DFT results

tellurium (Te), film, in (0001) orientation,, ca. 14 Å thick, outermost tellurium exchanged for selenium by HSEsol (remark: doubtful: this k-mesh is coarse for a metal) => work function Φ 5.25 eV
BiPd (11-20) surface (P6_3/mmc, hexagonal), 13.0 Å slab by PW91 => work function Φ 4.34 eV
RbZrFeAs2 (1 0 0) surface (I-4m2, tetragonal), 8.4 Å slab by WC => work function Φ 3.07 eV
RuIr (0 0 1) surface (Pmmn, orthorhombic), 14.2 Å slab by PBE => work function Φ 4.75 eV
YSc2N3 (1 1 0) surface (I4/mmm, tetragonal), 9.3 Å slab by PBEsol => work function Φ 3.25 eV
TaNbN (1 0 0) surface (P4/nmm, tetragonal), 4.7 Å slab by PBE => work function Φ 3.79 eV
Ga4AlSb5 (11-20) surface (R3m, rhombohedral), 6.5 Å slab by PBE+D3 (remark: doubtful) => work function Φ 4.49 eV
WMoN2 (1 0 0) surface (Pmm2, orthorhombic), 7.1 Å slab by PBEsol => work function Φ 4.49 eV
TiAl2 (0 0 1) surface (Cmcm, orthorhombic), 7.5 Å slab by r2SCAN => work function Φ 4.25 eV
germanium carbide (GeC) (R-3m, rhombohedral), (11-20)-oriented surface, 16.3 Å slab by LDA => work function Φ 4.71 eV
LiZn, film, in (001) orientation,, ca. 7 Å thick, outermost lithium exchanged for cadmium by WC => work function Φ 3.91 eV
NiSi2 (Fm-3m), (111) surface, 15.6 Å film by r2SCAN => work function Φ 4.67 eV; vs experimental value: NiSi2 (Fm-3m): work function 5.03 eV
TiGe (0001) surface (P6_3/mmc, hexagonal), 12.7 Å slab by PBEsol => work function Φ 4.59 eV
ZrNbSi2 (11-20) surface (R-3m, rhombohedral), 3.7 Å slab by PBE => work function Φ 4.14 eV
LaIrGe3 (1 0 0) surface (I4mm, tetragonal), 8.9 Å slab by r2SCAN => work function Φ 4.20 eV
KSnAs (10-10) surface (P6_3mc, hexagonal), 14.2 Å slab by LDA => work function Φ 3.53 eV
NiZnS4 (0 1 0) surface (P2_1/c, monoclinic), 11.4 Å slab by PBEsol => work function Φ 4.87 eV
ScAlSTe2, free-standing 2D crystal by PBEsol => work function Φ 4.92 eV
TiTaO4 (1 0 0) surface (I-4m2, tetragonal), 5.9 Å slab by PBE => work function Φ 3.47 eV
PtNiAl3, (11-20) film, about 8 Å thick by PBE => work function Φ 4.68 eV
LiFeAs (P4/nmm), (100) surface, 9.3 Å film by LDA (remark: doubtful) => work function Φ 4.41 eV
stannic selenide (SnSe2), Br_Se in a sheet, 12.5% Br doping by PBEsol (remark: doubtful) => work function Φ 5.25 eV
Ge4H, free-standing 2D crystal, Br substitution at the outermost H sites by BLYP => work function Φ 4.98 eV
δ-tungsten mononitride (11-20) surface (P-6m2, hexagonal), 5.7 Å slab by PBEsol => work function Φ 4.50 eV; vs experimental value: WN (phase not stated): work function 5 eV